{"formula": "Pb2CdSeTe2", "sg": "C2/m", "case": "(110) surface, 8.3 Å film", "xc": "HSE", "E_surf [J m⁻²]": 0.14}
{"formula": "FrRbO4", "sg": "C2/m", "case": "(010) surface, 8.5 Å film", "xc": "r2SCAN+D3(BJ)-ATM", "E_surf [J m⁻²]": 0.33}
{"formula": "V3B3C", "sg": "Cmcm, #63", "case": "(001) facet, 7.4 Å slab", "xc": "r2SCAN+D3(BJ)", "E_surf [J m⁻²]": 4.17}
{"formula": "YNbAsO", "sg": "P4/nmm, #129", "case": "(100) facet, 7.9 Å slab", "xc": "HISS", "remark": "doubtful: it includes the strain energy of another functional's geometry", "E_surf [J m⁻²]": 1.63}
{"formula": "AgAlO2", "sg": "Pna21, #33", "case": "(100) facet, 8.0 Å slab", "xc": "LDA", "remark": "doubtful: it includes the strain energy of another functional's geometry", "E_surf [J m⁻²]": 1.55}
{"formula": "MgAgZn2", "sg": "I-4m2, #119", "case": "(100) facet, 8.2 Å slab", "xc": "HISS", "remark": "doubtful: it includes the strain energy of another functional's geometry", "E_surf [J m⁻²]": 0.93}
{"formula": "Au2Al", "sg": "Cmc21, #36", "case": "(110) facet, 9.6 Å slab", "xc": "GAM", "remark": "doubtful: it includes the strain energy of another functional's geometry", "E_surf [J m⁻²]": 1.01}
{"formula": "Mg3Pd2Ag3", "sg": "P-62m", "case": "(10-10) surface, 12.6 Å film", "xc": "HSE", "remark": "doubtful: it includes the strain energy of another functional's geometry", "E_surf [J m⁻²]": 1.20}
{"formula": "CaAu2Si2", "sg": "I4/mmm, #139", "case": "(100) facet, 10.8 Å slab", "xc": "r2SCAN+SOC", "remark": "doubtful: it includes the strain energy of another functional's geometry", "E_surf [J m⁻²]": 1.00}
{"formula": "Sr2AuN", "sg": "R3m, #160", "case": "(11-20) facet, 3.8 Å slab", "xc": "PET-OMat-S (machine-learned potential)", "E_surf [J m⁻²]": 0.42}
{"formula": "CaNiGa2", "sg": "Cmcm, #63", "case": "(110) facet, 7.4 Å slab", "xc": "r²SCAN", "E_surf [J m⁻²]": 1.22}
{"formula": "VCo3Ni4", "sg": "I4/mmm, #139", "case": "(100) facet, 5.2 Å slab", "xc": "MACE-MPA-0 (machine-learned potential)", "E_surf [J m⁻²]": 2.56}
{"formula": "Cd2OS", "sg": "Cm, #8", "case": "(010) facet, 7.7 Å slab", "xc": "r²SCAN", "E_surf [J m⁻²]": 0.56}
{"formula": "MgFe2", "sg": "P63/mmc, #194", "case": "(10-10) facet, 8.3 Å slab", "xc": "r2SCAN+rVV10", "E_surf [J m⁻²]": 1.63}
{"formula": "Ba2Bi2S5", "sg": "C2/m", "case": "(110) surface, 9.7 Å film", "xc": "HSE", "E_surf [J m⁻²]": 0.32}
{"formula": "Pd5Zn", "sg": "P-62m, #189", "case": "(10-10) facet, 4.1 Å slab", "xc": "r2SCAN+D3(BJ)", "E_surf [J m⁻²]": 2.17}